Task: estimate the r2SCAN+rVV10 result for the band of the Si-H stretch of SiH3 bonded to Si (one mode per cell) at the reacting site after the step SiH4(g) → SiH3* + H* (at the two atoms of one dimer (bare Si and bare Si)) on clean Si0.5Ge0.5(001)-2×1 (2.5 nm² cell) (remark: the product may have lower forms).
Answer: ν̃_harm 2206 cm-1, anharmonic frequency (Morse estimate) 2129 cm-1 and harmonic freq. (deuterated, H → D) 1593 cm-1

Task: estimate the r2SCAN+rVV10 result for the band of the antisymmetric Ga-N stretch of NH bonded to three Ga (mixed with the skeletal bend at NH bonded to three Ga; skeletal bend at Ga bonded to four N; 11 modes per cell) on NH$_2$/H-terminated GaN(10$\bar{1}$0) (one NH$_2$ on each surface Ga, one H on each surface N) (1.0 nm² supercell) (remark: less sure, as it couples to atoms that were held).
Answer: harmonic vibrational frequency (intensity-weighted average) 589 cm-1 and harmonic freq. (deuterated, H → D) 555 cm-1

Task: estimate the rev-vdW-DF2 result for the band of the skeletal bend at Al bonded to six O (mixed with the Al-O stretch of OH bonded to two Al and Mo; Al-O stretch of O bonded to two Al and Mo; one mode per cell) at the reacting site after the step O-H* + O-MoF5* → (O)2MoF4* + HF (earlier: MoF6 binds at O-H and loses F as HF) on surface-hydroxylated α-Al$_2$O$_3$(0001) with bridge-bonded OH at an areal density of 15.3 nm⁻² (1.4 nm² supercell) (remark: such values missed their lab check in r2SCAN+rVV10; the product may have lower forms; less sure, as it couples to atoms that were held).
Answer: ν̃_harm 633 cm-1

Q: What does r2SCAN+rVV10 give for the band of the bend of OH bonded to Si (mixed with the motion of the slab's own bonds; Si-O stretch of OH bonded to Si; 4 modes per cell) at the reacting site before the step O-H* + HfCp(NMe2)3 → O-Hf(C5H5)(NMe2)2* + HNMe2 on (101) surface of α-cristobalite SiO$_2$ with 4.9 Q³ silanols/nm² (1.6 nm² supercell) (remark: such values missed their lab check in r2SCAN+rVV10)?
A: The harmonic vibrational frequency (intensity-weighted average) is 972 cm-1 and the harmonic freq. (deuterated, H → D) is 761 cm-1.